DFT-r2SCAN gives tetragonal CrTiN in P4/nmm a density of states at the Fermi energy of 0.24 per eV per atom.

DFT-r2SCAN gives cubic ScPt2Sn in Fm-3m a density of states at the Fermi energy of 0.47 per eV per atom.

DFT-r2SCAN gives rhombohedral Sc3MnNi8 in R3m a density of states at the Fermi energy of 0.61 per eV per atom.

r²SCAN+U predicts that tetragonal CoCrRuO6 in P42nm has a density of states at the Fermi energy of 0.16 per eV per atom.

DFT-r2SCAN predicts that orthorhombic Ca4InSnN2 in Amm2 has a density of states at the Fermi energy of 0.20 per eV per atom.

DFT-r2SCAN gives tetragonal CaIrSn3 in I4mm a density of states at the Fermi energy of 0.34 per eV per atom.

DFT-r2SCAN gives tetragonal V5Ni4Pt in P4/mmm a density of states at the Fermi energy of 0.80 per eV per atom.

DFT-r2SCAN predicts that monoclinic HfZn11Al in C2/m has a density of states at the Fermi energy of 0.22 per eV per atom.